PET-MAD-S 1.6 (machine-learned potential) run on C4 Ti2 V1 Zr1 (space group C2/m, no. 12) finished: lowest optical phonon at the zone centre (negative if imaginary) = 144.7 cm⁻¹
PET-OMat-S (machine-learned potential) run on Co1 Ge1 Ir1 Sc1 (space group F-43m, no. 216) finished: lowest optical phonon at the zone centre (negative if imaginary) = 145.8 cm⁻¹